Fe$_{3}$PdPt$_{2}$ [P4/mmm], (1 0 1) slab, 10.4 Å slab by HISS → density of electronic states g(E) within roughly 0.2 eV on either side of the Fermi level 0.325 states/eV per atom, spin polarization ratio near the Fermi energy -27.75 %, maximum spin magnetic moment on a single atom 3.526 μ_B
Cu$_{2}$MgPdSc$_{4}$ [R$\bar{3}$m], substitutional gold impurity at the palladium site, sublattice concentration 1/4 by HSE (remark: doubtful: it includes the strain energy of another functional's geometry) → substitution energy 0.32 eV
Ag$_{4}$Pt$_{5}$ [I4/mmm] by PET-OMAD-S (machine-learned potential) → K$_{0}$ 192 GPa
AlPtY$_{4}$Zn$_{2}$ [R$\bar{3}$m] by PET-MAD-S 1.6 (machine-learned potential) → K$_{0}$ 70 GPa